PBEsol gives Ba2YScSe5 (space group Cmc21) a formation energy per atom of -1.93 eV/atom.
revTPSS gives ordered ZnSn0.5Ge0.5S3 (space group R3) (remark: doubtful: it includes the strain energy of another functional's geometry) a formation energy per atom of -0.36 eV/atom.
LDA predicts that a sheet of Sn2Se3S has a formation energy per atom of -0.32 eV/atom.
PBE gives La2LuScO6 (space group P3m1) a formation energy per atom of -3.34 eV/atom.
LDA gives ScAlB10N12 (space group Imm2) (remark: doubtful: it includes the strain energy of another functional's geometry) a formation energy per atom of -1.48 eV/atom.
PBEsol gives MoSi3C4 (space group P-43m) (remark: not the ground state; doubtful: it includes the strain energy of another functional's geometry) a formation energy per atom of 0.22 eV/atom.
PBEsol predicts that CoNiCu (space group P3m1) has a formation energy per atom of 0.06 eV/atom.
PBE gives rock salt PbSe (space group Fm-3m) (remark: doubtful: it includes the strain energy of another functional's geometry) a formation energy per atom of -0.55 eV/atom. Experimentally, it has a formation enthalpy of -102.9 kJ/mol (298 K).
PBEsol gives sulvanite-type Cu3TaSe4 (space group P-43m) a formation energy per atom of -0.48 eV/atom.
PET-OMat-S (machine-learned potential) predicts that ScAl2In3N6 (space group P2/m) has a formation energy per atom of -0.45 eV/atom.
r2SCAN+D4 gives Sb2SeSTe (space group Pm) a formation energy per atom of -0.24 eV/atom.
MACE-MPA-0 (machine-learned potential) predicts that HfSi (space group P63/mmc) (remark: doubtful: it relaxed to a cell whose proportions differ from the given one's by over 8%) has a formation energy per atom of -0.46 eV/atom. Experiment gives HfSi (Pnma) a formation enthalpy of -142 kJ/mol (298 K).